Calculated properties

hydrogenated amorphous silicon, with 10% H (modelled as H12Si108), reaction Si-Si + H2O → Si-OH + H-Si of one molecule with one Si-Si bond, at one 2.34 Å bond picked as typical, with the attacked Si bonded to 4 Si, and the leaving Si to 4 Si at angles of 106°, 106° and 109° to the bond / transition-state theory on r2SCAN+rVV10 (remark: not checked against measurements; a learned potential made the glass; other bonds change too; some cells of the glass have a lower form; may be several orders of magnitude too high; the highest of 2 saddles; a higher saddle may lie on the way; no tunnelling or back reaction) / log10 of the rate per bond in s⁻¹ (in equilibrium with the gas at 1 bar, 25 °C): -26.4
MgSiO₃ (amorphous), reaction Si-O + NH3 → Si-NH2 + H-O of one molecule with one Si-O bond, one site chosen for a low-lying TS, bond length 1.65 Å, attacked Si neighbors: 4 O, leaving O neighbors: 1 Si + 2 Mg, angles to the bond: 93°, 113° / transition-state theory on r2SCAN+rVV10 (remark: not checked against measurements; a learned potential made the glass; other bonds change too; may be several orders of magnitude too high; the search is unsure in glasses with a metal; the highest of 2 saddles; rough, as the saddle's unstable mode wasn't resolved; no tunnelling or back reaction) / log10 of the rate per bond in s⁻¹ (in equilibrium with the gas at 1 bar, 25 °C): -19.5